Computed values

Formula	Symmetry	Case	Functional	Result
HgCd₇S₆Te₂	P3m1, No. 156	As_S (site 1 of 6), site fraction 1/18	r2SCAN meta-GGA	substitution energy 2.20 eV
Co₃Fe₅(1 0 0) surface	I4/mmm, No. 139	film thickness 5.9 Å	DFT (PBEsol)	net magnetic moment 2.30 μB/atom
Ga₂La₅	C2/c, No. 15	-	r2SCAN meta-GGA	density of states within about 0.4 eV of the Fermi level 1.081 states/eV per atom
GaPdNb₆	Pm-3, No. 200	In_Ga, site fraction 1/4	BEEF-vdW	density of states within about 0.4 eV of the Fermi level 1.214 states/eV per atom